Compound & Symmetry & Case & Functional & Remark & Result \\
\hline
Au4Si & I-42m & (110) surface, 12.0 Å film & HSE06 & - & electronic DOS in a window of about ±0.2 eV centered on the Fermi energy 0.096 states/eV per atom \\
Al₇Cu₄NiO₁₆ & #35 & closely spaced dopants & PBEsol & doubtful: the cells may differ in a second way, such as a distortion that only some of them made, so their differences needn't come from the stated change & E_int of the pair (< 0 for attraction) 0.011 eV \\
CaSb₂Ti & #166 & - & BEEF-vdW & - & electronic DOS in a window of about ±0.4 eV centered on the Fermi energy 0.499 states/eV per atom \\
HgTlInPbBr4 & Cm & - & MS0 & - & reciprocal of the direction-averaged inverse hole effective mass 0.706 m₀ \\